DFT results

According to r2SCAN+rVV10, monoclinic C6H16N2O6P2Pb (C2/c) has a N-site Vzz of -8.56 ×10²¹ V/m², a quadrupole asymmetry parameter for nitrogen of 0.07, a N NQCC (absolute value) of 4.23 MHz, a highest nuclear quadrupole resonance frequency of nitrogen of 3.24 MHz, a Pb-site Vzz of -18.1 ×10²¹ V/m² and a quadrupole asymmetry parameter for lead of 0.09.
At the DFT (r2SCAN) level, monoclinic Y3Cu3Ga (C2/m) shows a cell volume per atom of 20.6 A^3/atom.
At the DFT (r2SCAN) level, tetragonal YNi2Zn4 (P42/mnm) shows a mean Bader atomic volume of yttrium of 15.4 Å^3, a mean Bader atomic volume of nickel of 16.1 Å^3 and a mean Bader atomic volume of zinc of 14.2 Å^3.
At the r2SCAN+rVV10 level, Gd-155 Moessbauer spectrometry of monoclinic K3GdAs2S8 (C2/c) shows an isomer shift δ at the Gd site referred to a source embedded in SmPd3 of 0.59 mm/s, an e²qQ for Gd of -4.74 mm/s, a Gd-site Vzz of -10.8 ×10²¹ V/m² and a quadrupole asymmetry parameter for gadolinium of 0.37.
According to r2SCAN + spin-orbit coupling, trigonal Cs3Ca2PbF9 (P-3m1) has a valence-band spin splitting of 0.00 meV, a valence-band linear Rashba/Dresselhaus spin-splitting coefficient of 0.00 eV Å, a CB split-off energy of 1.20 eV, a conduction-electron spin splitting of 0.00 meV and a spin-splitting parameter α of the conduction band of 0.00 eV Å.
At the r2SCAN+U shifted to the HSE06 gap level, rhombohedral KU2(PO4)3 (R-3c) shows a n⊥c (λ = 589 nm) of 1.64 and a refractive index along the c axis at 589 nm of 1.66.
At the r2SCAN+rVV10 level, orthorhombic SrCaMgAsP (Cmc21) shows a me* (DOS) of 0.50 m_0, an effective density of states at the conduction band edge at 300 K of 8.8e+18 cm^-3, an energy offset of the second conduction band from the first of 1.08 eV, a hole effective mass mh* of 0.64 m_0, a density of states effective mass of holes of 0.96 m_0 and a NV (300 K) of 2.4e+19 cm^-3.
According to DFT (r2SCAN), SmBiW2O9 (Pnma) has a ΔHf of -2.50 eV per atom.